Calculated properties

Crystal; Symmetry; Case; Method; Remark; Result
Ge2S3Se; Pm; +1% biaxial strain in the (100) plane; DFT-LDA; -; "E_strained − E_unstrained 2.151 meV/atom; average in-plane stress (σxx + σyy)/2 (tensile > 0) 1.768 GPa"
Ca10CuAg; I4/mmm; -2.4% biaxial strain in the (110) plane; PET-OMat-S (machine-learned potential); -; "E_strained − E_unstrained 5.584 meV/atom; average in-plane stress (σxx + σyy)/2 (tensile > 0) -1.058 GPa"
W2BiCuO8; #1; under biaxial strain of -0.5% in the (001) plane; GGA-PBEsol; -; "E_strained − E_unstrained 0.384 meV/atom; average in-plane stress (σxx + σyy)/2 (tensile > 0) -0.928 GPa"
Sn2GeSi5; P-42m; +1.5% uniaxial strain along [110]; GGA-PBEsol; -; "E_strained − E_unstrained 1.901 meV/atom; uniaxial stress (+ tensile, − compressive) 1.681 GPa"
ZrBaO3; #140; +1.5% [110]/[001] shear strain; GGA-PBEsol; -; "E_strained − E_unstrained 0.804 meV/atom; tangential stress 1.227 GPa"
wurtzite BeS; -; under biaxial strain of +2% in the (0001) plane; PET-MAD-S 1.6 (machine-learned potential); -; "E_strained − E_unstrained 8.129 meV/atom; average in-plane stress (σxx + σyy)/2 (tensile > 0) 4.340 GPa"
rock salt MgSe; -; under biaxial strain of -1% in the (001) plane; WC; -; "E_strained − E_unstrained 1.945 meV/atom; average in-plane stress (σxx + σyy)/2 (tensile > 0) -1.519 GPa"
β-cristobalite-type GeO2; #122; +3% biaxial strain in (001), no Poisson relaxation; WC; -; "E_strained − E_unstrained 3.524 meV/atom; average in-plane stress (σxx + σyy)/2 (tensile > 0) 1.591 GPa"
KF; #225; +1.6% biaxial strain in (111), no Poisson relaxation; PET-OMAD-S (machine-learned potential); -; "E_strained − E_unstrained 2.064 meV/atom; average in-plane stress (σxx + σyy)/2 (tensile > 0) 1.065 GPa"
TiSiO4; #65; +1.5% [010]/[001] shear strain; PET-MAD-S 1.6 (machine-learned potential); -; "E_strained − E_unstrained 0.826 meV/atom; tangential stress 1.955 GPa"
Hg2Cd3S4Te; #44; +3% biaxial strain in (100), no Poisson relaxation; GGA-PBEsol; -; "E_strained − E_unstrained 17.35 meV/atom; average in-plane stress (σxx + σyy)/2 (tensile > 0) 3.236 GPa"
AlBNP; #26; under biaxial strain of +2% in the (001) plane; PET-OMat-S (machine-learned potential); -; "E_strained − E_unstrained 9.061 meV/atom; average in-plane stress (σxx + σyy)/2 (tensile > 0) 5.920 GPa"
ZnTe; F-43m; +4.5% shear strain between [001] and [110]; PET-OMat-S+D3(BJ) (machine-learned potential); -; "E_strained − E_unstrained 5.055 meV/atom; tangential stress 1.328 GPa"
Zn7Se4S2Te; #8; +5.4% [001]/[010] shear strain; GGA-PBEsol; -; "E_strained − E_unstrained 8.104 meV/atom; tangential stress 2.174 GPa"
HP-Bi2O3; P31c; +1.6% biaxial strain in the (10-10) plane, other dimensions held; DFT-LDA; -; "E_strained − E_unstrained 3.207 meV/atom; average in-plane stress (σxx + σyy)/2 (tensile > 0) 1.962 GPa"
SnPbTeSe; #11; +1.2% [100]/[010] shear strain; r²SCAN; -; "E_strained − E_unstrained 0.415 meV/atom; tangential stress 0.358 GPa"
wurtzite CdO; -; under biaxial strain of +3% in the (10-10) plane; DFT-LDA; -; "E_strained − E_unstrained 6.399 meV/atom; average in-plane stress (σxx + σyy)/2 (tensile > 0) 2.282 GPa"
ZnMg6O7; #139; under biaxial strain of +2.4% in the (110) plane; r²SCAN; -; "E_strained − E_unstrained 10.05 meV/atom; average in-plane stress (σxx + σyy)/2 (tensile > 0) 7.046 GPa"
ZnHgSSe; #160; -1.5% biaxial strain in (0001), no Poisson relaxation; DFT-LDA; -; "E_strained − E_unstrained 4.856 meV/atom; average in-plane stress (σxx + σyy)/2 (tensile > 0) -2.296 GPa"
Pb3SnF4Br4; #8; +1.6% [010] uniaxial strain, lateral dimensions fixed; rVV10; -; "E_strained − E_unstrained 1.314 meV/atom; uniaxial stress (+ tensile, − compressive) 0.961 GPa"
CaHgCl2; R-3m; +3.38% shear strain between [0001] and [11-20]; PET-OMat-S (machine-learned potential); doubtful: it relaxed to a cell whose proportions differ from the given one's by over 8%; "E_strained − E_unstrained 0.026 meV/atom; tangential stress 0.010 GPa"
MoP; P-6m2; +1.6% uniaxial strain along [1-100]; PET-MAD-S 1.6 (machine-learned potential); -; "E_strained − E_unstrained 3.469 meV/atom; uniaxial stress (+ tensile, − compressive) 4.700 GPa"
AlGa5N6; #65; under biaxial strain of +1% in the (001) plane; MS-B86bl; -; "E_strained − E_unstrained 2.221 meV/atom; average in-plane stress (σxx + σyy)/2 (tensile > 0) 3.378 GPa"
ordered Ga0.25Al0.75N; #12; under biaxial strain of -1% in the (001) plane; PET-MAD-S 1.6 (machine-learned potential); -; "E_strained − E_unstrained 2.765 meV/atom; average in-plane stress (σxx + σyy)/2 (tensile > 0) -5.339 GPa"
In2ScYN4; #25; -3% [001] uniaxial strain, lateral dimensions fixed; PET-OMat-S+D3(BJ) (machine-learned potential); -; "E_strained − E_unstrained 12.31 meV/atom; uniaxial stress (+ tensile, − compressive) -10.60 GPa"
h-Al2Ti; -; under biaxial strain of -3% in the (100) plane; PET-MAD-S 1.6 (machine-learned potential); -; "E_strained − E_unstrained 19.70 meV/atom; average in-plane stress (σxx + σyy)/2 (tensile > 0) -7.089 GPa"
Cu8PtNi; #83; +1.6% biaxial strain in (001), no Poisson relaxation; PET-MAD-S 1.6 (machine-learned potential); -; "E_strained − E_unstrained 5.664 meV/atom; average in-plane stress (σxx + σyy)/2 (tensile > 0) 4.668 GPa"
ZnHg4Se2Te3; #160; under biaxial strain of -3% in the (11-20) plane; GAM; -; "E_strained − E_unstrained 10.93 meV/atom; average in-plane stress (σxx + σyy)/2 (tensile > 0) -1.654 GPa"
ScGaN2; R-3m; -2% uniaxial strain along [0001]; r²SCAN; -; "E_strained − E_unstrained 5.540 meV/atom; uniaxial stress (+ tensile, − compressive) -8.473 GPa"
AlIn3P2As2; #156; -4.5% [1-100] uniaxial strain, lateral dimensions fixed; GGA-PBEsol; -; "E_strained − E_unstrained 18.07 meV/atom; uniaxial stress (+ tensile, − compressive) -5.152 GPa"
B2NP; #26; under biaxial strain of -2.4% in the (100) plane; GFN1-xTB (tight binding); -; "E_strained − E_unstrained 20.74 meV/atom; average in-plane stress (σxx + σyy)/2 (tensile > 0) -16.32 GPa"
GaIn3P2Sb2; #160; under biaxial strain of +3.6% in the (0001) plane; SevenNet-0 (machine-learned potential); -; "E_strained − E_unstrained 15.07 meV/atom; average in-plane stress (σxx + σyy)/2 (tensile > 0) 2.146 GPa"